Computed values

We ran PBEsol ΔSCF on r2SCAN+rVV10 geometries on an N atom (bonded to N) of intact adsorbed N2 on clean RuAl(110) (areal coverage of 1.00 per square nanometer) (remark: not checked against measurements) and found that its N 1s binding energy plus the adsorbate-free surface's work function, minus the same level's binding energy for N bonded to N in gas-phase N₂ is -6.46 eV.
When the gas-phase reaction B(iBu)Cl2 → BCl2 + iBu is calculated with a collision-limit estimate on r2SCAN-D4//PBE0-D3(BJ) (remark: not checked against measurements), the upper bound on log10(k∞/s⁻¹) at 200 °C is -23.9, the upper bound on log10(k∞/s⁻¹) at 300 °C is -16.3 and the upper bound on log10(k∞/s⁻¹) at 400 °C is -10.9.
We ran scalar-relativistic CCSD(T) on an isolated system of one neutral fluorine atom and one neutral yttrium atom (lowest electronic state found, classical scattering, repulsive part of the potential, vs. center-of-mass energy) (remark: not checked against measurements) and found that its diffusion cross section at 100 eV is 2.74 Å², its diffusion cross section at 300 eV is 1.67 Å², its diffusion cross section at 1000 eV is 0.835 Å² and its diffusion cross section at 3000 eV is 0.375 Å².
We ran optB88-vdW//rev-vdW-DF2 on an adlayer of (CH3)3CN on Al-terminated Al3Ta(110) (1.86 nm² cell) (remark: not checked against measurements) and found that its adsorbate formation energy, averaged over all adsorbates at 0.5/nm², with respect to CH₄(g), NH₃(g) and H₂(g) is 1.38 eV, its adsorbate formation energy, averaged over all adsorbates at 1.1/nm², with respect to CH₄(g), NH₃(g) and H₂(g) is 1.35 eV, its adsorbate formation energy, averaged over all adsorbates at 1.6/nm², with respect to CH₄(g), NH₃(g) and H₂(g) is 1.42 eV, its adsorbate formation energy, averaged over all adsorbates at 2.2/nm², with respect to CH₄(g), NH₃(g) and H₂(g) is 1.46 eV, its adsorbate formation energy, averaged over all adsorbates at 2.7/nm², with respect to CH₄(g), NH₃(g) and H₂(g) is 1.51 eV and its adsorbate formation energy, averaged over all adsorbates at 3.2/nm², with respect to CH₄(g), NH₃(g) and H₂(g) is 1.66 eV.
When the NbOCl₂⁺ + Cl + 2e⁻ channel in electron ionization of gaseous NbOCl₃ is calculated with B2GP-PLYP-D3(BJ)//ωB97X-D3(BJ) (remark: not checked against measurements), the thermochemical threshold Eth(0 K) is 13.09 eV.
We ran detailed balance with unit sticking on rev-vdW-DF2 on cyclo[C(CH2CH3)CH2CH2CHCHCH] adsorbed on Mo(321) (remark: this method missed its lab check on binding energies) and found that its log10 k_des (s⁻¹) at 200 °C is -13.2, its log10 k_des (s⁻¹) at 300 °C is -7.6 and its log10 k_des (s⁻¹) at 400 °C is -3.7.
When tetrakis(dimethylamido)hafnium adsorbed on a-HfO₂ slab with 6.7 surface OH per nm² (1.19 nm² surface unit cell) is calculated with r2SCAN+rVV10 (remark: not checked against measurements; includes a rearrangement of the surface; one patch of a glass that a learned potential made), the energy of molecular adsorption, with negative values meaning bound is -2.07 eV.
When the wet-etch step in which HBr in water breaks the Ga-N bond of the GaN cluster model Ga(OH)₂(H₂O)-NH₂ (3 additional explicit water molecules, 1 M preassociated etchant, incoming ligand binds to the metal first) is calculated with PBE0-D3(BJ)/SMD//B3LYP-D4 (remark: this method missed its lab check; includes the metal's uptake of water; the metal may hold too few waters), the Gibbs free energy of association of the separated reactants into the reactant complex at 25 °C is -22.3 kJ/mol, the Gibbs free energy of the first transition state (Ga-Br bond formation) relative to the separated reactants at 25 °C is -12.5 kJ/mol, the Gibbs free energy of the intermediate (bond intact, new non-water ligand on the metal) relative to the separated reactants at 25 °C is -28.4 kJ/mol, the Gibbs energy of the Ga–N cleavage transition state (TS2) at 25 °C measured from the reactants at infinite separation is 14.1 kJ/mol and the ΔGPC relative to isolated reactants (T = 25 °C) is -34.5 kJ/mol.
When the reaction SiH3Cl(g) → SiH2Cl* + H* (dissociative adsorption; SiH2Cl goes to the Ge atom and H to the Si atom) at the two atoms of one dimer (bare Si and bare Ge) on clean Si(001) 2×1 (surface cell area 2.36 nm²) is calculated with HSE06-D3(BJ)//r2SCAN+rVV10 (remark: r2SCAN+rVV10 missed its lab check on barriers), the activation barrier relative to the adsorbed state is 0.31 eV, the ETS − E(separated reactants) is -0.29 eV and the reverse barrier is 1.85 eV.
When off-center Cl on the Al site in Zr₃Al (No. 221) is calculated with DFT-r2SCAN (remark: not checked against measurements), the formation energy relative to the most stable Cl site in the extreme Zr-rich limit, where a native defect has zero formation energy is 0.00 eV, the formation energy relative to the most stable Cl site in the extreme Al-rich limit, where a native defect has zero formation energy is 1.07 eV and the ΔEf relative to the most stable Cl site (midpoint chemical potentials) is 0.21 eV.
We ran HISS + one-dimensional multiphonon theory with HSE06 coupling on the point defect C_O in β-Ga₂O₃ (O site with 4 Ga ligands, mean bond length 2.01 Å, net spin moment 1 μB when the charge is -1 and 0 μB when it is -2, metastable geometry at charge -1) (remark: other routes probably dominate; such values missed their lab check badly, and real capture can be far faster) and found that its direct non-radiative multiphonon capture cross-section for electrons at 300 K, defect initially in charge state -1 is 1.2e-20 cm².
When gaseous Co(Me-amd)2 (Me-amd: N,N'-dimethylacetamidinate) is calculated with ωB97M-V//PBE0-D3(BJ) (remark: a ground state's spin is unsure), the energy of the doublet relative to the quartet is 27.7 kJ/mol.